{"compound": "N₅Ta₄", "space_group": "I4/m", "system": "germanium substituting for nitrogen, lowest-energy inequivalent site", "method": "optB86b-vdW on r2SCAN geometries", "remark": "not checked against measurements", "solution energy (against bulk Ge and N2) [eV]": 5.44}
{"compound": "bare amorphous HfO2", "system": "etch step CH3F(g) → CH3 (on 1 O) + F (on 1 Hf), with the surface's O-Hf formed, and Hf-O parted (CH3F breaking its C-F bond), 1.19 nm² cell", "method": "HSE06-D3(BJ)//r2SCAN+rVV10", "remark": "not checked against measurements; one patch of a glass that a learned potential made", "adsorption energy before reaction (negative if bound) [eV]": -0.96, "reaction energy (from the separated reactants to the product) [eV]": -1.90}
{"compound": "first transition state in the aqueous cleavage of the Si-O bond of SiF3-OHf(OH)3 (a cluster model of a silicate of Hf) by acid hydrolysis with H3O⁺", "system": "3 further explicit waters, etchant at 1 mol/L, associative path; at this point: Si-O forms and H transfer", "method": "B3LYP-D4/C-PCM", "Si-O distance (bond to the leaving group) [Å]": 1.622, "magnitude of the imaginary frequency [cm-1]": 642, "Si-O distance (forming bond) [Å]": 1.881, "angle between the forming bond and the bond to the leaving group [degrees]": 89}
{"compound": "GaN", "system": "interstitial tantalum, net magnetization 1 μB (q = +4), 0 μB (q = +3), metastable geometry for q = +3", "method": "HSE06 + one-dimensional multiphonon theory", "remark": "the same atoms are lower as another defect; the repulsion is overstated; such values missed their lab check badly, and real capture can be far faster", "direct multiphonon capture cross-section at 300 K (hole capture at charge +3) [cm²]": 8.4e-21, "direct multiphonon capture cross-section at 150 K (hole capture at charge +3) [cm²]": 1.3e-22, "direct multiphonon capture cross-section at 450 K (hole capture at charge +3) [cm²]": 5.4e-20, "direct multiphonon capture coefficient at 300 K (hole capture at charge +3) [cm³/s]": 8.4e-14, "activation energy of the capture cross-section near 300 K (hole capture at charge +3) [eV]": 0.13}
{"compound": "cubic In₂O₃", "system": "nitrogen substituting for oxygen, 1E20 defects/cc, defect charge -1, free-carrier scattering off", "method": "PBEsol (partly with r2SCAN force constants) + T-matrix and Boltzmann transport", "remark": "the same calculation in r2SCAN missed its lab check on dopants that give free carriers", "lattice thermal conductivity at 300 K (with only the defect's mass change) [W/(m K)]": 12.8}
{"compound": "hydroxylated α-cristobalite SiO₂(101) (single silanols, 4.9 OH/nm²)", "system": "surface O atom (bonded to H and Si, and to Ni of the adsorbate; donating an H bond to O; 0.3 Å below the adsorbate-free surface's top heavy atom) beside the adsorbed product of the step O-Ni(C5H5)* + HCOOH → O-Ni(O2CH)* + CpH (earlier: NiCp2 binds at O-H and loses Cp as CpH), surface coverage 0.61 nm⁻²", "method": "r2SCAN ΔSCF on r2SCAN+rVV10 geometries", "remark": "its lab check passed, but had no case like this; the product may have lower forms", "core-level O 1s binding energy (from the vacuum level of the adsorbate-free surface, calibrated to one measured line) [eV]": 539.33, "core-level O 1s binding-energy shift (relative to the substrate's own line) [eV]": 1.36, "initial-state part of the O 1s shift (relative to the substrate's own line) [eV]": 1.21, "final-state (screening) part of the O 1s shift (relative to the substrate's own line) [eV]": 0.15}
{"compound": "hydroxylated m-ZrO₂(1̄11), 4.5 bridging OH groups per nm²", "system": "ordered monolayer of the silanetriol C18H40O3Si (O-H* + R-Si(OH)3 → O-Si(OH)2R* + H2O, R = octadecyl), 2.25 molecules per square nanometre, with 1 in the computational cell", "method": "r2SCAN+rVV10 on rev-vdW-DF2 geometries", "remark": "not checked against measurements; the silanes aren't cross-linked; protons moved, so the layer isn't quite the equation's product; includes a rearrangement of the surface", "reaction energy per molecule (from the uncoated surface and the gas, negative if favourable) [eV]": -2.96}
{"compound": "on Ru(101̄1), the step SiH₂OC(CH₃)(CHC(CH₃)(O))(a) → acac(a) + SiH₂(a)", "system": "acac: acetylacetonate", "method": "rev-vdW-DF2", "remark": "this method missed its lab check; the barrier may be too low, as DFT didn't follow the whole path", "activation barrier from the adsorbed reactant [eV]": 0.09}
{"compound": "CHCHCO on Ir(100)", "method": "rev-vdW-DF2", "shortest bond from adsorbate C to surface Ir [Å]": 2.04, "C-H bond length within the adsorbate [Å]": 1.10, "longest C-C bond length within the adsorbate [Å]": 1.53, "C-O bond length within the adsorbate [Å]": 1.22}
{"compound": "beta-N₄Si₃", "system": "selenium substituting for nitrogen, charge -2, spin 1/2, on the N site with 3 Si at a mean 1.74 Å, about C1 symmetry, nucleus: Si with 4 N at 1.69 to 1.75 Å, 5.53 Å from the atom with the most spin", "method": "DFT-HSE06", "remark": "this charge is never the stable one; the isotropic part lacks core polarization", "principal ²⁹Si hyperfine value (smallest in size) [MHz]": -18.2, "principal ²⁹Si hyperfine value (middle in size) [MHz]": -18.4, "principal ²⁹Si hyperfine value (largest in size) [MHz]": -21.3}
{"compound": "4H-SiC", "space_group": "P63mc", "system": "Mg on Si's site next to Sc on Si's site, 4H polytype, charge 0, spin 3/2, on the hexagonal site of Si and the quasi-cubic site of Si, about Cs symmetry, nucleus: Si with 4 C at 1.82 to 1.88 Å, 3.95 Å from the atom with the most spin, mean of 2 alike", "method": "r2SCAN on HSE06 geometries", "remark": "the ground state is unsure", "net spin on the atom (in its Voronoi cell) [electrons]": 0.003}
{"compound": "zinc-blende Si₀.₅Ge₀.₅", "system": "technetium substituting for silicon, an ordered alloy, charge 0, spin 1/2, about D2d symmetry, nucleus: Ge with 4 Si at 2.40 to 2.41 Å, 6.06 Å from the atom with the most spin, mean of 8 alike", "method": "DFT-HSE06", "remark": "the isotropic part lacks core polarization", "principal ⁷³Ge hyperfine value (smallest in size) [MHz]": 0.30, "principal ⁷³Ge hyperfine value (middle in size) [MHz]": 0.30, "principal ⁷³Ge hyperfine value (largest in size) [MHz]": 0.76}